Calculated properties

A Br-on-Te substitution in CdTe (charge +1, atom: Cd with 3 Te at 2.80 Å and 1 Br at 3.02 Å, 3.0 Å from the defect) was studied in PBEsol ΔSCF on r2SCAN geometries (remark: such values missed their lab check, which had only other elements), where its core-level Cd 3d binding-energy shift (relative to the perfect crystal) equals 0.50 eV.